At the PBE0-D3(BJ)/SMD//B3LYP-D4 level, the aqueous cleavage of the Ti-N bond of Ti(OOH)(OH)2-NHTi(OH)3 (a cluster model of titanium nitride in peroxide) by HF2⁻ (with 3 extra explicit water molecules and 1 M etchant, route where the new group first attaches to the metal) (remark: this method missed its lab check; includes the metal's uptake of water; the metal may hold too few waters; forms with a further bridge, which can be much lower, were left out) shows a Gibbs free energy of the product complex relative to the separated reactants at 25 °C of -74.4 kJ/mol.